Simulation summary

harmonic transition-state theory on RPBE//rev-vdW-DF2 gives CH3NCH(ads) → CH2NCH(ads) + H(ads) on IrAl(110) with mixed Al/Ir termination a lg(k_fwd/s⁻¹) at 200 °C of 0.6, a lg(k_fwd/s⁻¹) at 300 °C of 2.6, a lg(k_fwd/s⁻¹) at 400 °C of 4.1 and a log10 of the backward rate constant in site⁻¹ s⁻¹ at 300 °C and unit coverages of 5.3.

harmonic transition-state theory on RPBE//rev-vdW-DF2 predicts that the reaction Rh(MeCp)(chd)* + O* → Rh(chd)* + cyclo[C(CH3)(O)CHCHCHCH]* on Rh(111) (chd: 1,3-cyclohexadiene) (remark: the path may rise further; only an estimate, as no saddle converged) has a log₁₀(k1/s⁻¹), forward step, per site with θ = 1 for each adsorbed reactant, T = 200 °C of 7.3, a log₁₀(k1/s⁻¹), forward step, per site with θ = 1 for each adsorbed reactant, T = 300 °C of 8.1, a log₁₀(k1/s⁻¹), forward step, per site with θ = 1 for each adsorbed reactant, T = 400 °C of 8.7 and a log10 of the backward rate constant in site⁻¹ s⁻¹ at 300 °C and unit coverages of 1.9.

harmonic transition-state theory on rev-vdW-DF2 predicts that the reaction Ir(MeCp)(cod)* + O* → Ir(cyclo[CCH2CH2CHCHCH2CH2CH])(MeCp)* + OH* on Ir(111) (cod: 1,5-cyclooctadiene) (remark: this method missed its lab check on barriers; a lower path, on which other bonds change too, may exist) has a log₁₀(k1/s⁻¹), forward step, per site with θ = 1 for each adsorbed reactant, T = 200 °C of 2.5, a log₁₀(k1/s⁻¹), forward step, per site with θ = 1 for each adsorbed reactant, T = 300 °C of 4.4, a log₁₀(k1/s⁻¹), forward step, per site with θ = 1 for each adsorbed reactant, T = 400 °C of 5.7 and a log10 of the backward rate constant in site⁻¹ s⁻¹ at 300 °C and unit coverages of -14.7.

harmonic transition-state theory on r2SCAN+rVV10//rev-vdW-DF2 gives *Ru(CH2CHCH2) + *O → *Ru(CH2CHCH) + *OH on Ru(0001) (remark: the same calculation in rev-vdW-DF2 missed its lab check on barriers) a log₁₀(k1/s⁻¹), forward step, per site with θ = 1 for each adsorbed reactant, T = 200 °C of -4.1, a log₁₀(k1/s⁻¹), forward step, per site with θ = 1 for each adsorbed reactant, T = 300 °C of -1.2, a log₁₀(k1/s⁻¹), forward step, per site with θ = 1 for each adsorbed reactant, T = 400 °C of 0.8 and a log10 of the backward rate constant in site⁻¹ s⁻¹ at 300 °C and unit coverages of 2.6.

harmonic transition-state theory on optB88-vdW//rev-vdW-DF2 gives the surface reaction MoO2(CH3)Br_ads → MoO2Br_ads + CH3_ads over Mo(111) (remark: the same calculation in rev-vdW-DF2 missed its lab check on barriers) a lg(k_fwd/s⁻¹) at 200 °C of 12.7, a lg(k_fwd/s⁻¹) at 300 °C of 12.8, a lg(k_fwd/s⁻¹) at 400 °C of 12.8 and a log10 of the backward rate constant in site⁻¹ s⁻¹ at 300 °C and unit coverages of 9.5.

harmonic transition-state theory on RPBE//rev-vdW-DF2 predicts that surface dissociation of adsorbed P2 to 2 adsorbed P atoms on the silicon-terminated (111) facet of CoSi2 (remark: the saddle has no imaginary mode on a rigid slab) has a lg(k_fwd/s⁻¹) at 200 °C of 8.6, a lg(k_fwd/s⁻¹) at 300 °C of 9.3, a lg(k_fwd/s⁻¹) at 400 °C of 9.8 and a log10 of the backward rate constant in site⁻¹ s⁻¹ at 300 °C and unit coverages of 11.6.

harmonic transition-state theory on RPBE//rev-vdW-DF2 gives the reaction Rh(CH2CHCH2)(CO)2* → Rh(CO)2* + CH2CHCH2* on Al/Rh-terminated RhAl(110) a lg(k_fwd/s⁻¹) at 200 °C of 6.0, a lg(k_fwd/s⁻¹) at 300 °C of 7.3, a lg(k_fwd/s⁻¹) at 400 °C of 8.3, a log10 of the backward rate constant in site⁻¹ s⁻¹ at 300 °C and unit coverages of 5.5 and a log10 of the reactive sticking probability at 300 °C of 0.0.

harmonic transition-state theory on optB88-vdW//rev-vdW-DF2 predicts that the elementary step (CH3)3CNH2* + * → CH3C(CH2)(CH3)NH2* + H* on Ni(111) (remark: the same calculation in rev-vdW-DF2 missed its lab check on barriers) has a lg(k_fwd/s⁻¹) at 200 °C of 4.5, a lg(k_fwd/s⁻¹) at 300 °C of 5.8, a lg(k_fwd/s⁻¹) at 400 °C of 6.8, a log10 of the backward rate constant in site⁻¹ s⁻¹ at 300 °C and unit coverages of 8.0 and a log10 of the reactive sticking probability at 300 °C of -0.5.

harmonic transition-state theory on RPBE//rev-vdW-DF2 predicts that CHOH(ads) → COH(ads) + H(ads) on Ti5Si3(0001) with mixed Si/Ti termination (remark: its magnetic state may differ from rev-vdW-DF2's; the program warned about an electronic state; the saddle is mainly another motion than the bond's breaking) has a lg(k_fwd/s⁻¹) at 200 °C of 4.3, a lg(k_fwd/s⁻¹) at 300 °C of 5.9 and a lg(k_fwd/s⁻¹) at 400 °C of 7.0.

harmonic transition-state theory on optB88-vdW//rev-vdW-DF2 predicts that the reaction SiHI3* → SiHI2* + I* on Cu(111) (remark: the same calculation in rev-vdW-DF2 missed its lab check on barriers; it probably has a faster way to split; a reactant or product has no intact minimum) has a lg(k_fwd/s⁻¹) at 200 °C of 12.6, a lg(k_fwd/s⁻¹) at 300 °C of 12.7, a lg(k_fwd/s⁻¹) at 400 °C of 12.7 and a log10 of the reactive sticking probability at 300 °C of 0.0.

harmonic transition-state theory on rev-vdW-DF2 predicts that the reaction H2O* + O* → 2 OH* on Al-terminated θ-CuAl2(001) (remark: this method missed its lab check on barriers) has a log₁₀(k1/s⁻¹), forward step, per site with θ = 1 for each adsorbed reactant, T = 200 °C of 12.2, a log₁₀(k1/s⁻¹), forward step, per site with θ = 1 for each adsorbed reactant, T = 300 °C of 12.3, a log₁₀(k1/s⁻¹), forward step, per site with θ = 1 for each adsorbed reactant, T = 400 °C of 12.3 and a log10 of the backward rate constant in site⁻¹ s⁻¹ at 300 °C and unit coverages of 10.3.

harmonic transition-state theory on rev-vdW-DF2 gives Ti(NH2)F2(ads) → Ti(NH)F2(ads) + H(ads) on TiN(100) with mixed N/Ti termination (remark: this method missed its lab check on barriers) a lg(k_fwd/s⁻¹) at 200 °C of 4.6, a lg(k_fwd/s⁻¹) at 300 °C of 6.0, a lg(k_fwd/s⁻¹) at 400 °C of 7.0 and a log10 of the backward rate constant in site⁻¹ s⁻¹ at 300 °C and unit coverages of 8.2.

harmonic transition-state theory on r2SCAN+rVV10//rev-vdW-DF2 gives formation of cyclo[CH2CH2CH2CH2CH]* and H* from cyclo[CH2CH2CH2CH2CH2]* on the CoSi(100) facet with Co/Si termination (remark: the same calculation in rev-vdW-DF2 missed its lab check on barriers; the slab's lower magnetic state isn't used) a lg(k_fwd/s⁻¹) at 200 °C of 5.7, a lg(k_fwd/s⁻¹) at 300 °C of 6.9, a lg(k_fwd/s⁻¹) at 400 °C of 7.6, a log10 of the backward rate constant in site⁻¹ s⁻¹ at 300 °C and unit coverages of 7.6 and a log10 of the reactive sticking probability at 300 °C of -3.2.

harmonic transition-state theory on optB88-vdW//rev-vdW-DF2 predicts that the dissociation of adsorbed MoCl3 into adsorbed MoCl2 and Cl on Mo/N-terminated β-Mo2N(001) (remark: the same calculation in rev-vdW-DF2 missed its lab check on barriers) has a lg(k_fwd/s⁻¹) at 200 °C of 12.3, a lg(k_fwd/s⁻¹) at 300 °C of 12.3, a lg(k_fwd/s⁻¹) at 400 °C of 12.3 and a log10 of the backward rate constant in site⁻¹ s⁻¹ at 300 °C and unit coverages of 9.1.

harmonic transition-state theory on r2SCAN+rVV10//rev-vdW-DF2 gives the reaction HF* → F* + H* on Si/Ti-terminated C54-TiSi2(131) (axes a < b < c) (remark: the same calculation in rev-vdW-DF2 missed its lab check on barriers) a lg(k_fwd/s⁻¹) at 200 °C of 13.0, a lg(k_fwd/s⁻¹) at 300 °C of 13.0, a lg(k_fwd/s⁻¹) at 400 °C of 12.9, a log10 of the backward rate constant in site⁻¹ s⁻¹ at 300 °C and unit coverages of 0.4 and a log10 of the reactive sticking probability at 300 °C of 0.0.

harmonic transition-state theory on r2SCAN+rVV10//rev-vdW-DF2 gives the reaction CH2OH* → HCHO* + H* on Si-terminated NbSi2(10-12) (remark: the same calculation in rev-vdW-DF2 missed its lab check on barriers) a lg(k_fwd/s⁻¹) at 200 °C of 5.1, a lg(k_fwd/s⁻¹) at 300 °C of 6.5 and a lg(k_fwd/s⁻¹) at 400 °C of 7.4.

harmonic transition-state theory on rev-vdW-DF2 predicts that the reaction MoO2Cl* → MoO2* + Cl* on Mo/Si-terminated tetragonal MoSi2(110) (remark: this method missed its lab check on barriers; the barrier may be too low, as DFT didn't follow the whole path; the saddle is mainly another motion than the bond's breaking) has a lg(k_fwd/s⁻¹) at 200 °C of 4.3, a lg(k_fwd/s⁻¹) at 300 °C of 5.7, a lg(k_fwd/s⁻¹) at 400 °C of 6.8 and a log10 of the backward rate constant in site⁻¹ s⁻¹ at 300 °C and unit coverages of 5.5.

harmonic transition-state theory on RPBE//rev-vdW-DF2 gives MoCl2(a) + H(a) → MoCl(a) + HCl(a) on Mo3Si(110) (Si-terminated) a log₁₀(k1/s⁻¹), forward step, per site with θ = 1 for each adsorbed reactant, T = 200 °C of 6.2, a log₁₀(k1/s⁻¹), forward step, per site with θ = 1 for each adsorbed reactant, T = 300 °C of 7.6, a log₁₀(k1/s⁻¹), forward step, per site with θ = 1 for each adsorbed reactant, T = 400 °C of 8.6 and a log10 of the backward rate constant in site⁻¹ s⁻¹ at 300 °C and unit coverages of 11.6.

harmonic transition-state theory on RPBE//rev-vdW-DF2 predicts that RhCl(PF3)* dissociation to Rh(PF3)* + Cl* on Si-terminated RhSi(011), a MnP-type structure indexed with b < a < c has a lg(k_fwd/s⁻¹) at 200 °C of 10.1, a lg(k_fwd/s⁻¹) at 300 °C of 10.6, a lg(k_fwd/s⁻¹) at 400 °C of 10.9 and a log10 of the backward rate constant in site⁻¹ s⁻¹ at 300 °C and unit coverages of 7.2.

harmonic transition-state theory on optB88-vdW//rev-vdW-DF2 predicts that the surface reaction Al(N(CH3)2)2Br(ads) → Al(N(CH3)2)2(ads) + Br(ads) on Al3Ti(110) with Al termination (remark: the same calculation in rev-vdW-DF2 missed its lab check on barriers) has a lg(k_fwd/s⁻¹) at 200 °C of 9.2, a lg(k_fwd/s⁻¹) at 300 °C of 9.8, a lg(k_fwd/s⁻¹) at 400 °C of 10.3, a log10 of the backward rate constant in site⁻¹ s⁻¹ at 300 °C and unit coverages of 11.3 and a log10 of the reactive sticking probability at 300 °C of 0.0.

harmonic transition-state theory on rev-vdW-DF2 predicts that surface decomposition of CH3CCC(CH3)O* to CH3CCCCH3* + O* on the Al termination of RuAl(100) (remark: this method missed its lab check on barriers) has a lg(k_fwd/s⁻¹) at 200 °C of 2.6, a lg(k_fwd/s⁻¹) at 300 °C of 4.3, a lg(k_fwd/s⁻¹) at 400 °C of 5.4, a log10 of the backward rate constant in site⁻¹ s⁻¹ at 300 °C and unit coverages of 1.4 and a log10 of the reactive sticking probability at 300 °C of 0.0.

harmonic transition-state theory on r2SCAN+rVV10//rev-vdW-DF2 predicts that the reaction COH* → OH* + C* on Al/Ni-terminated NiAl(110) (remark: the same calculation in rev-vdW-DF2 missed its lab check on barriers) has a lg(k_fwd/s⁻¹) at 200 °C of 9.5, a lg(k_fwd/s⁻¹) at 300 °C of 10.1, a lg(k_fwd/s⁻¹) at 400 °C of 10.4 and a log10 of the backward rate constant in site⁻¹ s⁻¹ at 300 °C and unit coverages of 0.4.

harmonic transition-state theory on r2SCAN+rVV10//rev-vdW-DF2 predicts that breakdown of SiH3SiH2 already adsorbed on Ni/Si-terminated NiSi(111) into SiH3* and SiH2* (remark: the same calculation in rev-vdW-DF2 missed its lab check on barriers; the saddle has no imaginary mode on a rigid slab; an earlier saddle may be higher) has a lg(k_fwd/s⁻¹) at 200 °C of 11.1, a lg(k_fwd/s⁻¹) at 300 °C of 11.2, a lg(k_fwd/s⁻¹) at 400 °C of 11.2 and a log10 of the backward rate constant in site⁻¹ s⁻¹ at 300 °C and unit coverages of 5.6.

harmonic transition-state theory on RPBE//rev-vdW-DF2 gives the elementary step SiBr2CH3* + * → CH3* + SiBr2* on tetragonal WSi2(112) with Si termination (remark: only an estimate, as no saddle converged) a lg(k_fwd/s⁻¹) at 200 °C of -1.3, a lg(k_fwd/s⁻¹) at 300 °C of 1.1, a lg(k_fwd/s⁻¹) at 400 °C of 2.8 and a log10 of the backward rate constant in site⁻¹ s⁻¹ at 300 °C and unit coverages of 0.2.